Simulation summary

Q: What does r2SCAN ΔSCF give for a Ga atom (with a share of the trapped electrons; neighbours O at 1.90, 1.90, 1.93 and 1.95 Å; nearest metal In at 2.96 Å; 1.85 Å from the defect) at an O vacancy (charge 0; the missing O was bonded to 3 In and 1 Ga; nearest metals In at 1.7 Å, Ga at 1.8 Å, In at 2.2 Å, In at 2.6 Å and Ga at 3.0 Å) in In-Ga-O in the amorphous phase (In:Ga at. ratio 1:1) (remark: not checked against measurements; a learned potential made the glass)?
A: The Ga 2p core-level binding energy shift relative to the Ga average in the defect-free film is -0.57 eV.